First-principles data

amorphous Ni36Al24O40, melt-quenched, begun with parallel moments; DFT-PBEsol (remark: its elements have begun to separate, so it may depend on the cell's size; one sample has a void; a learned potential made the glass); typical distance from Al to the nearest atom of the same element: 2.82 Å; typical interatomic distance from aluminum to the closest nickel: 3.06 Å; typical interatomic distance from aluminum to the closest oxygen: 1.75 Å; typical distance from Ni to the nearest atom of the same element: 2.32 Å; typical interatomic distance from nickel to the closest oxygen: 1.98 Å; typical distance from O to the nearest atom of the same element: 2.56 Å